DFT results

- hexagonal CaAuAs (space group P-6m2, #187): HSE06 (remark: doubtful: it includes the strain energy of another functional's geometry) E_f -0.9 eV/atom
- LiTlS2 (space group P-4m2): TM E_f -0.7 eV/atom
- tetragonal MoNiSi2 (space group P4/nmm, #129): LDA E_f -0.6 eV/atom
- monoclinic Bi4Te4SeS (space group P2/m, #10): r2SCAN+D4 E_f -0.4 eV/atom